First-principles data

## In₃S₄ (indium sulfide) [C2/m]
RPA@r²SCAN results
E_form: -0.7 eV atom⁻¹

## A15 Cr₃Os
r2SCAN meta-GGA results
E_form: 0.2 eV atom⁻¹

## PbHgSSe [P3m1]
DFT-LDA results
E_form: -0.2 eV atom⁻¹

## ZrFeSb [P63mc]
SCAN+rVV10 results
remark: doubtful
E_form: -0.5 eV atom⁻¹

## BAl₄P₄As [I-4]
HSE06 hybrid DFT results
E_form: -0.6 eV atom⁻¹

## TiZr₂Rh₄Zn intermetallic [R-3m]
TM results
remark: doubtful: it includes the strain energy of another functional's geometry
E_form: -0.7 eV atom⁻¹

## Ga₇P₂N₄Sb [R3m]
r²SCAN+SOC results
remark: doubtful: it includes the strain energy of another functional's geometry
E_form: -0.2 eV atom⁻¹

## Sc₂SiO [R-3m]
HSE06 hybrid DFT results
remark: doubtful: it includes the strain energy of another functional's geometry
E_form: -1.7 eV atom⁻¹

## magnesium germanium nitride [R-3m]
SevenNet-0 (machine-learned potential) results
E_form: -0.4 eV atom⁻¹

## BaSr₃La₂O₆ (barium strontium lanthanum oxide) [C2]
SevenNet-l3i5 (machine-learned potential) results
E_form: -2.7 eV atom⁻¹

## Na₄HgP₂ (sodium mercury phosphide) [R-3m]
r²SCAN+rVV10 results
remark: doubtful: it includes the strain energy of another functional's geometry
E_form: -0.4 eV atom⁻¹

## PdCo₃Au₃In₅ intermetallic [P3m1]
HSE06 hybrid DFT results
E_form: -0.1 eV atom⁻¹